Computed values

r²SCAN on HSE06 geometries gives a carbon–vacancy defect pair ($\mathrm{C_{Si}}$–$\mathrm{V_{Si}}$) in 4H-CSi (space group P6$_3$mc, #186) (4H polytype, charge -2, spin 1, on the hexagonal site of Si and the quasi-cubic site of Si, about C1 symmetry, nucleus: C with 4 Si at 1.87 to 1.90 Å, 2.92 Å from the atom with the most spin, mean of 2 alike) (remark: in a test radical the isotropic part was over 25% off the all-electron value) an isotropic ¹³C hyperfine coupling a of 11.4 MHz and an axial ¹³C hyperfine coupling b (A∥ = a + 2b) of 1.83 MHz.
PBE0-D3(BJ)//ωB97X-D3(BJ) gives the gas-phase dissociative ionization e⁻ + SnMe2F → SnMe2 + F⁺ + 2 e⁻ (remark: not checked against measurements) a thermochemical threshold energy at 0 K of 21.43 eV.
B2GP-PLYP-D3(BJ)//ωB97X-D3(BJ) predicts that dissociative electron ionisation of an isolated GaCl(OH$_2$) molecule giving neutral Ga(OH$_2$), Cl⁺ and 2 outgoing electrons (remark: not checked against measurements) has a thermochemical threshold energy at 0 K of 17.73 eV.
HSE06 on r²SCAN geometries predicts that an O atom (bonded to 2 In and 1 Ga; 3.37 Å from the defect) at interstitial H (charge +1; as a hydroxyl; nearest metals In at 2.5 Å, Zn at 2.6 Å, In at 2.6 Å, Zn at 2.7 Å and Ga at 2.9 Å) in low-density amorphous InGaZnO$_4$ (5.53 g/cm³) (remark: such values missed their lab check; a learned potential made the glass; includes a lasting rearrangement of the glass; the sign means little, as η is near 1) has a quadrupole coupling C_Q of ¹⁷O of 5.25 MHz.
transition-state theory on HSE06-D3(BJ)//r²SCAN+rVV10 predicts that the reaction Ru(C6H6)(chd·H)* + H2 → RuH(C6H6)(chd·H)* + H* (with that H on an atom that held the fragment, and then RuC12H16 leaves to the gas) on amorphous SiO2 with 4.1 OH per nm², carrying the product of O-H* + Ru(C6H6)(chd) → O-Ru(C6H6)(chd·H)* (1.45 nm² slab cell, gas phase at 10 Pa) (remark: not checked against measurements; one patch of a glass that a learned potential made; the precursor's own reaction is doubtful; the reference surface relaxed to a lower form; the slab has a lower form; with estimated vibrations) has a Arrhenius activation energy of desorption of the gaseous product (250 °C) of 1.40 eV and a log10 of the rate constant of desorption of the gaseous product in s⁻¹ (250 °C) of 5.6.
optB88-vdW//r²SCAN+rVV10 gives the reaction [C5H7O2]* + Ru(tmm)(CO)3 → [C5H7O2]Ru(tmm)(CO)2* + CO (Ru(tmm)(CO)3 = tricarbonyl(trimethylenemethane)ruthenium) at a full inhibitor layer of acetylacetone (enol) (bound by Hacac → C5H7O2* + ½ H2; 2.4 per nm²) on pristine Pt(111) (lateral cell area: 1.67 nm²) (remark: not checked against measurements; an unconfirmed saddle) a transition-state energy (relative to the separated reactants) of 0.98 eV and an activation barrier (from the adsorbed state) of 1.78 eV.
HSE06 + Boltzmann transport with a constant mean free path predicts that SrPdSn3 (space group I4mm) (r2SCAN structure) (remark: the same calculation in r2SCAN missed its lab check; a component's sign depends on the scattering that is assumed) has an ordinary weak-field Hall coefficient at 295 K (negative if electron-like) (field along a) of -1.15 ×10⁻¹⁰ m³/C, an ordinary weak-field Hall coefficient at 295 K (negative if electron-like) (field along c) of 4.70 ×10⁻¹⁰ m³/C and an ordinary weak-field Hall coefficient at 295 K (negative if electron-like) (averaged over directions) of 0.798 ×10⁻¹⁰ m³/C.
r²SCAN-D4//ωB97X-D3(BJ) gives the reactant complex of the gas-phase reaction Hf(N(CH3)2)3Cp + SiH3NHSiH3 → Hf(N(SiH3)2)(N(CH3)2)2Cp + HN(CH3)2 (singlet; second reactant: a molecular model of an imide bridge; surface modeled: silicon nitride) (remark: not checked against measurements) an enthalpy at 298 K relative to the separated reactants of -30.9 kJ/mol.
transition-state theory on PBE0-D3(BJ)//ωB97M-V gives the gas-phase reaction Mo(O)HF2 → MoOF + HF (remark: not checked against measurements; the products need a change of spin) a log10 of the high-pressure rate constant in s⁻¹ (200 °C) of -11.4, a log10 of the high-pressure rate constant in s⁻¹ (300 °C) of -7.0 and a log10 of the high-pressure rate constant in s⁻¹ (400 °C) of -4.0.
scalar-relativistic r²SCAN predicts that an isolated neutral Ru–In atom pair (lowest state found, V(r)/(Z_1Z_2e²/4πε_0r)) (remark: not checked against measurements) has a screening function (1.4 Å apart) of 0.00192, a screening function (1.5 Å apart) of 0.00133, a screening function (1.6 Å apart) of 0.000906, a screening function (1.8 Å apart) of 0.000346, a screening function (2 Å apart) of 5.57e-05 and a screening function (2.2 Å apart) of -8.21e-05.
PBEsol gives rutile TiO$_2$ with 2 Sc_Ti and 1 V_O per 8-f.u. cell (most stable configuration found, (110)-oriented film, +2% in-plane biaxial strain, Cm symmetry, axes of the ideal rutile cell, a ≤ b) (remark: not checked against measurements; for one orientation of the dopants) a lattice constant a of 4.652 Å, a lattice constant b of 4.664 Å, a lattice constant c of 3.106 Å, a volume per formula unit of 33.68 Å³ and a largest deviation of a cell angle from 90° of 1.8 degrees.
r²SCAN-D4//ωB97X-D3(BJ) gives the insertion reaction BCl$_3$ + SiF$_2$ → BCl$_2$SiClF$_2$ in the gas phase a reaction enthalpy at 298 K of -159.3 kJ/mol.
B2GP-PLYP-D3(BJ)//ωB97X-D3(BJ) predicts that the gas-phase ion-pair formation e⁻ + ZrCl2(OEt) → ZrCl(OEt)⁺ + Cl⁻ + e⁻ (remark: not checked against measurements) has a thermochemical threshold energy at 0 K of 8.23 eV.
CCSD(T)//ωB97X-D3(BJ) predicts that the gas-phase dissociative electron attachment e⁻ + TiMeF2 → TiF2 + CH3⁻ (remark: not checked against measurements) has a thermochemical threshold energy at 0 K of 2.82 eV.
HSE06 on r²SCAN+rVV10 geometries gives Mg-doped m-ZrO$_2$ (P21/c), 3.12 cat% Mg, with 1.56% compensating O vacancies (on a (001) polar-phase template at -1% epitaxial strain, in its own energetically favored orientation, one Zr$_{31}$MgO$_{63}$ quasirandom configuration) (remark: not checked against measurements) a theoretical band gap (counting any defect levels) of 5.21 eV.
HSE06 on r²SCAN+rVV10 geometries gives La-doped m-Hf$_{0.5}$Zr$_{0.5}$O$_2$ (P21/c), 18.8 cat% La, with 4.69% compensating O vacancies (zero stress, one Hf$_{13}$Zr$_{13}$La$_6$O$_{61}$ special quasirandom structure (SQS)) (remark: not checked against measurements; the polar phase is strongly distorted) an energy relative to the polar Pca21 phase of -0.4 meV per formula unit.
HSE06 gives a vacancy on the oxygen sublattice in hexagonal La$_2$O$_3$ (4-coordinate O site, mean O–La bond length 2.39 Å, spin-only moments 0 μB (charge +2) and 1 μB (charge +1), charge +1 in a higher-lying local minimum) (remark: the host also self-traps holes; such values missed their lab check) an emission width at 0 K (hole capture at charge +1) of 0.44 eV.
PBEsol gives substitutional P on the Ir site at the 1/2⟨110⟩ edge dislocation in Ir (space group Fm$\bar{3}$m, #225) (1/2⟨110⟩(111) slip system, dislocation line along ⟨112⟩, one defect every 9.4 Å along the dislocation) a distance from P to its nearest atom (in the bulk) of 2.48 Å and a Löwdin charge of P (in the bulk) of -0.08 e.
r²SCAN+rVV10//rev-vdW-DF2 predicts that CH$_3$N(CH)CH(ads) → CH$_3$NCH(ads) + CH(ads) on Mo(110) (remark: the same calculation in rev-vdW-DF2 missed its lab check) has an activation barrier from the adsorbed reactant of 0.66 eV.
rev-vdW-DF2//r²SCAN+rVV10 predicts that the etch step *GaCl + HCl(g) → *GaCl-Cl + H (on 1 N) (HCl splitting its H-Cl bond) on GaN(0001), with three Cl for every four top Ga atoms (one N at the site coordinated before the step to Ga at 1.93, 1.94, 1.95 and 1.98 Å, 1.05 nm² simulation cell) (remark: not checked against measurements; a higher saddle may lie on the way; a lower path may exist; the polar slab has an unscreened field; the saddle covers only a later part of the step) has an activation barrier (from the adsorbed state) of 2.13 eV, a transition-state energy (relative to the separated reactants) of 1.95 eV and an overall barrier (largest rise from any state to a later one) of 2.13 eV.
r²SCAN+rVV10//rev-vdW-DF2 predicts that Ir(CH$_2$CHCH$_2$)(CO)(ads) → Ir(CO)(ads) + CH$_2$CHCH$_2$(ads) on IrSi(011) with Si termination, axes b < a < c (remark: the same calculation in rev-vdW-DF2 missed its lab check) has an activation barrier from the adsorbed reactant of 0.51 eV.
r²SCAN+rVV10 gives molybdenum-for-tellurium substitution paired with a neighbouring tellurium vacancy within the same tellurium sublayer of free-standing 1L 2H-MoTe$_2$ (remark: such values missed their lab check) a transition level above valence band (+2/+1) of -0.50 eV, a transition level below conduction band (+2/+1) of 1.67 eV, a transition level relative to the vacuum level (+2/+1) of -5.58 eV, a transition level above valence band (-1/-2) of 1.52 eV, a transition level below conduction band (-1/-2) of -0.35 eV and a transition level relative to the vacuum level (-1/-2) of -3.55 eV.
ωB97M-V//ωB97X-D3(BJ) predicts that the gas-phase ion-pair formation e⁻ + VOBr → VO⁺ + Br⁻ + e⁻ (remark: not checked against measurements) has a thermochemical threshold energy at 0 K of 7.81 eV.
RPBE on rescaled r²SCAN geometries gives the V_C–B complex in AlCTi$_2$ (space group P6$_3$/mmc, #194) (B coordinated by 6 Ti) (remark: not checked against measurements) a binding energy of interstitial B to the vacancy (positive if they attract, without zero-point energy) of 1.95 eV and a binding energy of interstitial B to the vacancy (positive if they attract, with zero-point energy from r2SCAN) of 1.90 eV.